{"formula": "the aqueous cleavage of the Si-Si bond of SiH(OSiH3)2-SiH3 (a cluster model of silicon's native oxide) by water", "case": "3 further explicit waters, in pure water, an alternative to the lowest path found, associative path", "xc": "LC-ωPBE-D3(BJ)/SMD//B3LYP-D4", "remark": "this method missed its lab check", "Δ‡G at 25 °C (greatest increase from the reactants or any preceding local minimum) [kJ/mol]": 113.4}
{"formula": "reaction Ir(MeCp)(chd)* → Ir(cyclo[C(CH2)CHCHCHCH])(chd)* + H* on Ir(111) precovered with 1.2 (MeCp) per nm²", "case": "1.61 nm² cell, chd: 1,3-cyclohexadiene", "xc": "harmonic transition-state theory on r²SCAN+rVV10//rev-vdW-DF2", "remark": "the same calculation in rev-vdW-DF2 missed its lab check on clean surfaces' barriers; any barrier to entering the layer is left out; may be too fast, as any rise to the separated fragments isn't counted", "log10 of the reactive sticking probability at 300 °C, assuming no blocking by the layer": -0.3}
{"formula": "InGaZnO4 quenched into the amorphous state at 3 K ps⁻¹", "case": "O atom (bonded to 2 In, 1 Ga and 1 Zn; 3.14 Å from the defect) at an O vacancy (charge +2; the missing O was bonded to 3 In; nearest metals In at 1.9 Å, In at 2.3 Å, In at 2.3 Å, Ga at 3.0 Å and Ga at 3.5 Å)", "xc": "LAK on r²SCAN geometries", "remark": "such values missed their lab check; a learned potential made the glass", "C_Q (e²qQ/h) of ¹⁷O [MHz]": 1.89}
{"formula": "InMe3 adsorbed on chlorinated monoclinic HfO2(-111), with 2.3 terminal Cl and 6.9 bridging Cl per nm²", "case": "molecularly adsorbed at 0.76 per nm²", "xc": "HSE06-D3//r²SCAN+rVV10", "remark": "not checked against measurements; at best metastable, as a reacted form is lower in r2SCAN+rVV10", "Ead (negative values indicate attraction to the surface) [eV]": -0.70}
{"formula": "SiO2 (silicon dioxide)", "sg": "P3_121, No. 152", "case": "α-quartz type, uniaxial deformation normal to (11-20), no lateral cell relaxation", "xc": "r²SCAN", "true stress in tension at 34.5% strain [GPa]": 25.4, "true stress in tension at 36% strain [GPa]": 19.4}
{"formula": "Ga-doped, O-deficient tetragonal Hf0.5Zr0.5O2 (P42/nmc) with Ga on 12.5% of cation sites and compensating vacancies on 3.12% of O sites", "case": "fully relaxed, single Hf14Zr14Ga4O62 SQS", "xc": "r²SCAN+rVV10", "remark": "not checked against measurements; the tetragonal cell is distorted, and is tetragonal only on average", "bulk modulus (Voigt–Reuss–Hill average) [GPa]": 214, "Hill shear modulus, GH [GPa]": 84}
{"formula": "gas-phase dissociative ionization e⁻ + Si(SiMe3)F3 → SiF3⁺ + SiMe3 + 2 e⁻", "xc": "r²SCAN-D4//ωB97X-D3(BJ)", "remark": "not checked against measurements", "thermodynamic threshold energy at 0 K [eV]": 12.72}
{"formula": "wurtzite Ga0.75Sc0.25N with O on 12.5% of the anion sites and compensating vacancies on 4.17% of the cation sites", "case": "stress-free, one quasi-random Ga34Sc12N42O6 cell, uniform polarization reversal through the layered hexagonal structure", "xc": "PBEsol", "remark": "not checked against measurements", "ferroelectric switching energy barrier [meV per formula unit]": 219.8, "total energy change on polarization reversal with the dopant configuration frozen [meV per formula unit]": 6.4}
{"formula": "TiO2 (rutile)", "case": "coherent (001) film at -2% biaxial strain, one P42/mnm domain, ideal rutile axes chosen so that a ≤ b, 0 K, strain held constant", "xc": "PBEsol", "remark": "the same calculation in r2SCAN+rVV10 missed its lab check; undoped rutile TiO2 comes out much too soft", "relative permittivity normal to the film between −1 and +1 MV/cm": 315, "out-of-plane induced polarization at 1 MV/cm [μC/cm2]": 27.78, "stored energy density at an out-of-plane field of 1 MV/cm [J/cm³]": 11.62}
{"formula": "a-Al2O3 (7.2 OH/nm²)", "case": "trichloro(propyl)silane adsorbed, cell footprint 1.11 nm²", "xc": "optB88-vdW//r²SCAN+rVV10", "remark": "not checked against measurements; includes a surface proton's move; one patch of a glass that a learned potential made; the slab has a lower form", "molecular E_ads, negative for exothermic adsorption [eV]": -0.93}
{"formula": "Br-atom loss on electron ionization of gaseous PtOBr (products: PtO⁺ + Br + 2 e⁻)", "xc": "r²SCAN-D4//ωB97X-D3(BJ)", "remark": "not checked against measurements; a ground state's spin is unsure", "thermodynamic threshold energy at 0 K [eV]": 13.10}
{"formula": "the gas-phase reaction SnF4 + H2O → SnF3(OH) + HF", "xc": "transition-state theory on PBE0-D3(BJ)", "remark": "not checked against measurements; the saddle lies below the separated products; the reactants first form a complex; the barrier from the reactants' complex may be much higher", "log10 of the pseudo-first-order rate coefficient (s⁻¹) at 200 °C under 100 Pa of the co-reactant": 3.7, "log10 of the pseudo-first-order rate coefficient (s⁻¹) at 300 °C under 100 Pa of the co-reactant": 3.6, "log10 of the pseudo-first-order rate coefficient (s⁻¹) at 400 °C under 100 Pa of the co-reactant": 3.6}
{"formula": "gaseous CoCl(CO)2", "case": "name: dicarbonylchlorocobalt", "xc": "ωB97M-V//ωB97X-D3(BJ)", "remark": "spin-contaminated", "anion relaxation energy (E_relaxed − E_neutral geometry) [eV]": -0.31}
{"formula": "Ru(0001), with a full layer of H in fcc hollows", "case": "recoil ejection of H from the surface, individual trajectory of hydrogen recoiling perpendicularly outward from the very top of the slab, initial kinetic energy 2.982 eV, 3 H–Ru bonds to the surface, 0 K, 1.01 nm² cell", "xc": "r²SCAN molecular dynamics", "maximum restoring force on the H atom [eV/Å]": 2.18, "height gained by the hydrogen atom at the force maximum [Å]": 0.89, "emission angle with respect to the normal at the moment the hydrogen escapes the surface [°]": 2, "lateral kinetic energy of the H atom as it clears the surface [eV]": 0.00, "total kinetic energy of the slab atoms at the moment the H comes clear [eV]": 0.02, "largest substrate-atom displacement u_max at the instant the emitted H gets clear [Å]": 0.03}
{"formula": "dissociative attachment process e + YCl3(C2H4) → Cl⁻ + YCl2(C2H4) in the gas phase", "xc": "B2GP-PLYP-D3(BJ)//ωB97X-D3(BJ)", "remark": "not checked against measurements", "thermodynamic threshold energy at 0 K [eV]": 1.36}
{"formula": "(Be, Si)-codoped AlN in the rocksalt structure (12.5% and 12.5% of cation sites, respectively)", "case": "fully relaxed, single Al36Be6Si6N48 SQS", "xc": "r²SCAN+rVV10", "remark": "this method missed its lab check", "energy relative to the wurtzite phase [meV per formula unit]": 411.1}
{"formula": "the gas-phase dissociation Mo(PhEt)(CO) → Mo(PhEt) + CO", "case": "PhEt: ethylbenzene", "xc": "ωB97M-V//ωB97X-D3(BJ)", "remark": "not checked against measurements; far from the other functionals", "D_0 [eV]": 1.85}
{"formula": "intermediate of the gas-phase silylation Pt(CH3)2(cod) + Si2H6 → Pt(SiH3)(CH3)(cod) + SiH3CH3", "case": "singlet, whose only reacting bonds are the old Pt-C and the new Pt-Si; cod: 1,5-cyclooctadiene", "xc": "r²SCAN-D4//ωB97X-D3(BJ)", "remark": "not checked against measurements", "ΔH_298 with respect to the isolated reactants [kJ/mol]": -27.8}
{"formula": "a-Ga2O3", "case": "O atom (bonded to 4 Ga at 1.87 to 2.24 Å), quenched sample no. 2, free of defects", "xc": "r²SCAN", "remark": "such values missed their lab check; a learned potential made the glass", "C_Q (e²qQ/h) of ¹⁷O [MHz]": 2.88, "quadrupolar asymmetry": 0.71}
{"formula": "gas-phase dissociative ionization e⁻ + ZnEt2(AsH3) → ZnEt2 + AsH3⁺ + 2 e⁻", "xc": "PBE0-D3(BJ)//ωB97X-D3(BJ)", "remark": "not checked against measurements", "thermodynamic threshold energy at 0 K [eV]": 9.83}
{"formula": "gas-phase dissociation GeH3(vinyl)⁺ → GeH3⁺ + C2H3", "xc": "ωB97M-V//ωB97X-D3(BJ)", "remark": "not checked against measurements", "ΔE of dissociation at 0 K [eV]": 1.97}
{"formula": "N_O in a-In2O3", "case": "oxygen position formerly bound to four indium atoms at 2.12, 2.15, 2.17 and 2.47 Å, Fermi level at the bottom of the conduction band, relative to half a molecule each of N2 and O2", "xc": "HISS", "remark": "a learned potential made the glass; not checked against measurements, and a related check on crystals missed; a single hole may be bound too weakly; one site in one model", "charged-state formation energy (q = 0) [eV]": 4.66}
{"formula": "AlN (wurtzite, P6_3mc)", "case": "biaxially strained (+3%) (0001) film, coherent polarization reversal through the layered hexagonal phase", "xc": "HSE06 on r²SCAN+rVV10 geometries", "remark": "not checked against measurements", "ferroelectric switching energy barrier [meV per formula unit]": 211.9}
{"formula": "gaseous Bi(NMe2)", "case": "name: (dimethylamido)bismuth", "xc": "CCSD(T)//ωB97X-D3(BJ)", "remark": "not checked against measurements; a ground state's spin is unsure", "vertical ionisation energy (VIE) [eV]": 6.90, "E(neutral) − E(anion) with both at the neutral equilibrium geometry [eV]": 0.90, "EA_adiab [eV]": 1.08}